DFT results

Crystal; System; Functional; Remark; Result
clean Ta(110); "surface Ta atom (bonded to 10 Ta, and to O of the adsorbate; 0.1 Å above the adsorbate-free surface's top heavy atom; one of 3 alike) beside reacted CO2 (split into CO (on Ta) and O (on Ta)), coverage = 0.81/nm2"; PBEsol ΔSCF on r2SCAN+rVV10 geometries; other products may be lower; "core-level Ta 4f7/2 binding energy (from the Fermi level, calibrated to one measured line) 22.19 eV; core-level Ta 4f7/2 binding-energy shift (relative to the substrate's own line) 0.62 eV"
amorphous HfO2 with 6.7 F per nm²; "surface Hf atom (bonded to 3 O and 3 F, and to O of the adsorbate; 2.7 Å below the adsorbate-free surface's top heavy atom) beside intact adsorbed CO2, coverage 0.84 per nm²"; r2SCAN+rVV10; "one small patch, and a learned potential made the glass; the surface is metastable, as it has a lower form; a bond of the surface opens"; "shortest bond length Hf-O 1.94 Å; longest bond length Hf-O 2.03 Å; shortest bond length Hf-F 2.19 Å; longest bond length Hf-F 2.24 Å; bond length Hf-O (to the adsorbate) 2.37 Å"
amorphous In-Ga-Zn oxide (In:Ga:Zn = 3:2:1); "Zn atom (neighbours O at 1.86, 1.89 and 1.97 Å; nearest metal In at 3.06 Å; 2.17 Å from the defect) at an O vacancy with one H 3.4 Å away (charge 0; as H on metal; the missing O was bonded to 2 In and 2 Ga; the metals nearest to the vacant site are Ga at 1.9 Å, In at 2.0 Å, Zn at 2.2 Å, Ga at 2.9 Å and Zn at 3.7 Å)"; DFT-r2SCAN; "not checked against measurements; a learned potential made the glass; the isotropic part lacks core polarization; this form is never the stable one in HSE06"; "isotropic ⁶⁷Zn hyperfine coupling 29.5 MHz; principal ⁶⁷Zn hyperfine value (smallest in size) 26.7 MHz; principal ⁶⁷Zn hyperfine value (middle in size) 27.9 MHz; principal ⁶⁷Zn hyperfine value (largest in size) 33.8 MHz"
the aqueous cleavage of the Mo-N bond of MoO2(OH)-NHMoO2OH (a cluster model of the oxidised surface of a nitride of Mo) by H2O2 (keeping its O-O bond); 3 further explicit waters, etchant at 1 mol/L, a path on which the metal first binds the new group; ωB97M-V/SMD//B3LYP-D4; "this method missed its lab check; includes the metal's uptake of water; the metal may hold too few waters; forms with a further bridge, which can be much lower, were left out"; electronic energy of the product complex relative to the separated reactants -176.4 kJ/mol